When Ta$_{4}$MoAs$_{4}$ in I4/m, tetragonal is calculated with DFT (r2SCAN), the shear modulus of elasticity is 81.3 GPa, the E is 204 GPa, the Poisson's ratio is 0.25, the ρ is 11.3 g/cm³, the bulk modulus is 138 GPa and the universal anisotropy index A^U is 0.50.

We ran r²SCAN+rVV10 on Y$_{4}$Sb$_{2}$AsS in P2/m, monoclinic and found that its shear modulus of elasticity is 49.8 GPa, its E is 123 GPa, its Poisson's ratio is 0.23, its ρ is 5.63 g/cm³, its bulk modulus is 76.5 GPa and its universal anisotropy index A^U is 0.78.

We ran DFT (r2SCAN) on Sc$_{2}$Ni$_{3}$IrGe$_{4}$ in P$\bar{4}$m2, tetragonal and found that its shear modulus of elasticity is 52.2 GPa, its E is 141 GPa, its Poisson's ratio is 0.35, its ρ is 8.20 g/cm³, its bulk modulus is 152 GPa and its universal anisotropy index A^U is 0.42.

When Ca$_{2}$Pd$_{7}$ZnP$_{3}$ in I$\bar{4}$m2, tetragonal is calculated with DFT (r2SCAN), the shear modulus of elasticity is 43.0 GPa, the E is 116 GPa, the Poisson's ratio is 0.35, the ρ is 7.52 g/cm³, the bulk modulus is 129 GPa and the universal anisotropy index A^U is 0.11.

We ran DFT (r2SCAN) on Ca$_{19}$In$_{8}$N$_{7}$ in Fm$\bar{3}$m, cubic and found that its shear modulus of elasticity is 36.6 GPa, its E is 88.7 GPa, its Poisson's ratio is 0.21, its ρ is 3.74 g/cm³, its bulk modulus is 51.3 GPa and its universal anisotropy index A^U is 0.02.

We ran DFT (r2SCAN) on YTi$_{4}$Rh$_{5}$ in P4/mmm, tetragonal and found that its shear modulus of elasticity is 40.1 GPa, its E is 112 GPa, its Poisson's ratio is 0.39, its ρ is 8.35 g/cm³, its bulk modulus is 172 GPa and its universal anisotropy index A^U is 2.9.

We ran DFT (r2SCAN) on Y$_{2}$RuAg$_{2}$ in I4/mmm, tetragonal and found that its shear modulus of elasticity is 41.6 GPa, its E is 109 GPa, its Poisson's ratio is 0.31, its ρ is 7.98 g/cm³, its bulk modulus is 95.0 GPa and its universal anisotropy index A^U is 0.16.

We ran DFT (r2SCAN) on LaAu$_{4}$Al in Cmmm, orthorhombic and found that its shear modulus of elasticity is 36.1 GPa, its E is 98.1 GPa, its Poisson's ratio is 0.36, its ρ is 12.9 g/cm³, its bulk modulus is 116 GPa and its universal anisotropy index A^U is 0.18.

We ran DFT (r2SCAN) on La$_{6}$PtZn$_{5}$ in Cmmm, orthorhombic and found that its shear modulus of elasticity is 23.9 GPa, its E is 62.6 GPa, its Poisson's ratio is 0.31, its ρ is 7.19 g/cm³, its bulk modulus is 55.7 GPa and its universal anisotropy index A^U is 0.19.

We ran DFT (r2SCAN) on stannite Cu2ZnGeS4 in I-42m and found that its shear modulus of elasticity is 37.1 GPa, its E is 97.0 GPa, its Poisson's ratio is 0.31, its ρ is 4.41 g/cm³, its bulk modulus is 83.4 GPa and its universal anisotropy index A^U is 0.84. As measured, it has a density of 4.354 g/cm³ (stannite, 300 K, X-ray).

We ran DFT (r2SCAN) on Ta$_{4}$Fe$_{3}$Ru in P4/mmm, tetragonal and found that its shear modulus of elasticity is 80.3 GPa, its E is 215 GPa, its Poisson's ratio is 0.34, its ρ is 13.9 g/cm³, its bulk modulus is 226 GPa and its universal anisotropy index A^U is 0.00.

When Mn$_{2}$Se$_{3}$ in C2/m, monoclinic is calculated with DFT (r2SCAN), the shear modulus of elasticity is 28.1 GPa, the E is 69.4 GPa, the Poisson's ratio is 0.24, the ρ is 5.33 g/cm³, the bulk modulus is 43.6 GPa and the universal anisotropy index A^U is 0.20.